Simulation summary

Within r²SCAN + dilute-defect thermodynamics, nickel on the silicon site in Ni3Si (nickel silicide) [Pm-3m] (remark: not checked against measurements; uses lower magnetic states in which it wasn't relaxed) is found to have an effective formation energy at 300 °C in the stoichiometric crystal of 0.99 eV, an apparent defect formation energy at 300 °C, 0.2 at.% excess Ni of 0.00 eV and an apparent defect formation energy at 300 °C, 0.2 at.% excess Si of 1.99 eV.